Calculated properties

Task: estimate the DFT (r2SCAN) result for the GaN–a-B0.9Hf0.1O1.55 interface (remark: a learned potential made the glass).
Answer: density of the insulating layer 2.392 g/cm3 and high-frequency dielectric constant of the insulator 2.153

Q: What does DFT (r2SCAN) give for amorphous B0.8Sc0.2O1.5 on GaAs (remark: a learned potential made the glass; this method failed its lab check)?
A: The density of the insulating layer is 2.054 g/cm3 and the high-frequency dielectric constant of the insulator is 2.388.

Q: What does DFT (r2SCAN) give for amorphous In2O3 on 4H-SiC (remark: a learned potential made the glass)?
A: The density of the insulating layer is 6.756 g/cm3 and the high-frequency dielectric constant of the insulator is 4.664.

Task: estimate the DFT (r2SCAN) result for the WS2 monolayer–a-Mg0.7Hf0.3O1.3 interface (remark: a learned potential made the glass; this method failed its lab check).
Answer: density of the insulating layer 5.459 g/cm3 and high-frequency dielectric constant of the insulator 3.300

Task: estimate the DFT (r2SCAN) result for the Si3Ge–a-P2O5 interface (remark: a learned potential made the glass; this method failed its lab check).
Answer: density of the insulating layer 1.923 g/cm3 and high-frequency dielectric constant of the insulator 1.993

Q: What does DFT (r2SCAN) give for the GaN–a-Y0.9Hf0.1O1.55 interface (remark: a learned potential made the glass)?
A: The density of the insulating layer is 5.398 g/cm3 and the high-frequency dielectric constant of the insulator is 3.821.

Task: estimate the DFT (r2SCAN) result for the 4H-SiC–a-SiO0.8N0.8 interface (remark: a learned potential made the glass).
Answer: density of the insulating layer 2.489 g/cm3 and high-frequency dielectric constant of the insulator 2.884

Q: What does DFT (r2SCAN) give for the Si–a-Ta0.8Y0.2O2.3 interface (remark: a learned potential made the glass; this method failed its lab check)?
A: The density of the insulating layer is 7.007 g/cm3 and the high-frequency dielectric constant of the insulator is 3.989.